First-principles data

Within DFT (r2SCAN), MgBeH4 in Ama2 is found to have a net magnetic moment μ of 0.00 μB/atom.

Within r2SCAN+rVV10, WO3 in P-62m is found to have a net magnetic moment μ of 0.00 μB/atom.